compound; symmetry; system; functional; remark; result; experiment
Hg₂SeS; P4̄m2; -; HSE06; doubtful: it includes the strain energy of another functional's geometry; enthalpy of mixing ΔH_mix from the F4̄3m end members HgSe and HgS 9.838 meV per atom; -
Na₃CaLuSe₄; P4̄3m; -; PBEsol; -; lattice parameter along the a axis 6.434 Å; -
Ba₂IrO₄; I4/mmm; Oᵢ⁰ center, 35-atom host supercell, chemical potentials taken from the elemental phases; LDA; -; energy of formation 0.65 eV; -
CdTe; -; -; PBE; -; lattice parameter along the a axis 6.619 Å; a = 6.477 Å (cubic)